Simulation summary

compound; symmetry; system; theory; result
Na₂H₁₁PO₈; Pmn2₁; +3% uniaxial strain along [100]; rVV10; lowest optical phonon frequency at Γ (imaginary shown as negative) 56.48 1/cm
Mg₂Fe₃In; R3̄m; -; LDA; "second-order elastic constant C13 66.55 GPa; second-order elastic constant C33 174.8 GPa; second-order elastic constant C44 59.15 GPa; maximum spin magnetic moment on a single atom 2.040 μB; MCA energy (positive for easy-axis anisotropy) -0.201 meV atom⁻¹; magnetocrystalline anisotropy energy density (positive for an easy axis) -2.178 MJ/m³"